r²SCAN+rVV10 predicts that one Kr atom in amorphous InGaZnO4 (at one cell's lowest site, centred 1.2 Å from the nearest atom of the undisturbed glass, closest contact Kr to O 2.70 Å, at rest) (remark: a learned potential made the glass; bonds of the glass change) has a net atomic charge on Kr (Bader) of 0.01 e, a largest atomic displacement u_max (glass atoms only) of 1.85 Å, a glass-network distortion energy ΔE_dist of 0.98 eV and a residual E_strain (gas removed) of 0.38 eV.